{"formula": "Ru2IrO6", "case": "(0001) film, about 8 Å thick ({111} on the underlying cubic axes), with S for the outermost O", "xc": "PBEsol+SOC", "electron work function [eV]": 5.04}
{"formula": "SrMg2Ag", "case": "(001) film, about 13 Å thick, with Cd for the outermost Mg", "xc": "PBEsol", "electron work function [eV]": 3.62}
{"formula": "Ca5LaN4", "sg": "C2/m", "case": "(010) surface, 7.2 Å film", "xc": "vdW-DF3-opt1", "electron work function [eV]": 2.45}
{"formula": "hexagonal BaCu2Si(10-10)", "sg": "P63/mmc, no. 194", "case": "film thickness 7.2 Å", "xc": "optB88-vdW", "electron work function [eV]": 3.09}
{"formula": "hexagonal Pd6Ge2As(10-10)", "sg": "P-62m, no. 189", "case": "film thickness 17.8 Å", "xc": "HSE03", "electron work function [eV]": 4.66}
{"formula": "Sc5C", "sg": "R-3m", "case": "(11-20) surface, 9.8 Å film", "xc": "GAM", "electron work function [eV]": 3.06}
{"formula": "TiVFeCo", "sg": "F-43m", "case": "(110) surface, 6.1 Å film", "xc": "r2SCAN", "remark": "doubtful", "electron work function [eV]": 4.41}
{"formula": "hexagonal Y6PdBi2(10-10)", "sg": "P-62m, no. 189", "case": "film thickness 21.7 Å", "xc": "SOGGA", "electron work function [eV]": 3.04}
{"formula": "hexagonal CaPtP(11-20)", "sg": "P63/mmc, no. 194", "case": "film thickness 8.0 Å", "xc": "HSE06", "electron work function [eV]": 3.96}
{"formula": "Ti2PS2", "sg": "R-3m", "case": "sheet, 2 layers", "xc": "rVV10", "electron work function [eV]": 5.74}
{"formula": "hexagonal HfNi6Si6(10-11)", "sg": "P6/mmm, no. 191", "case": "film thickness 11.1 Å", "xc": "PBEsol", "electron work function [eV]": 4.96}
{"formula": "RhCo2Ni2Al5", "sg": "P4/mmm", "case": "(101) surface, 5.6 Å film", "xc": "PBEsol+SOC", "electron work function [eV]": 4.18}
{"formula": "ZnIn2Se4 (zinc indium selenide)", "case": "free-standing 2D crystal", "xc": "MS-PBEl", "remark": "doubtful", "electron work function [eV]": 6.28}
{"formula": "tetragonal Hf2FeIn(110)", "sg": "P4/mmm, no. 123", "case": "film thickness 8.6 Å", "xc": "PBEsol", "electron work function [eV]": 4.26}
{"formula": "ZrNb2Mo", "sg": "P4/mmm", "case": "(110) surface, 6.8 Å film", "xc": "r2SCAN", "electron work function [eV]": 4.43}
{"formula": "Ti5MoZn4", "sg": "P4/mmm", "case": "(110) surface, 4.5 Å film", "xc": "HSE06", "electron work function [eV]": 4.28}